DFT results

## tetragonal NdSF(001)/hexagonal WSe2(0001) stack
r²SCAN+rVV10 with HSE06 band edges results
remark: 4f levels left out
valence offset (film less substrate): -1.74 eV
conduction offset (film less substrate): -1.10 eV

## Pbcn Rh2O3(100) on I4/mmm Ba4As2O(001)
r²SCAN+rVV10 results
work of separation: 1.79 J/m²
shortest distance across: 2.49 Å
interface dipole: 2.00 eV

## 2D heterostructure PtSTe/WSeTe
r²SCAN+rVV10 with HSE06 band edges results
electron barrier from the lower sheet into the upper: -0.496 eV

## cubic SrCl2(111)/trigonal SrMg2Bi2(0001) interface
r²SCAN+rVV10 results
work of separation: 0.591 J/m²
shortest distance across: 2.48 Å
interface dipole: -0.249 eV

## cubic CaF2(111)/trigonal ZrSe2(0001) interface
r²SCAN+rVV10 results
work of separation: 0.293 J/m²
shortest distance across: 3.37 Å
interface dipole: 0.401 eV

## hexagonal Sr(10-10)/monoclinic Lu2Si2O7(110) interface
r²SCAN+rVV10 results
shortest distance across: 2.49 Å
interface dipole: 0.0504 eV

## orthorhombic Sc2S3(001)/cubic Si(110) interface
r²SCAN+rVV10 results
work of separation: 1.44 J/m²
shortest distance across: 2.25 Å
interface dipole: -1.00 eV

## tetragonal Ba4As2O(001)/cubic ZnS(110) stack
r²SCAN+rVV10 with HSE06 band edges results
valence offset (film less substrate): 1.40 eV
conduction offset (film less substrate): -0.876 eV